Calculated properties

Compound & Symmetry & System & Method & Remark & Residual resistivity increase per at.% of defects, dilute limit [μΩ cm per at.%] \\
\hline
Nb$_{3}$Al & Pm$\bar{3}$n, #223 & single additional Nb atom, Al-site kick-out, with the displaced Al kept in the cell & PBEsol + defect scattering theory & not checked against measurements; the lattice has imaginary phonons in one or more functionals; may not be converged with the cell's size; less reliable, as a host atom has left its site; may depend on the cell's size & 71.8 \\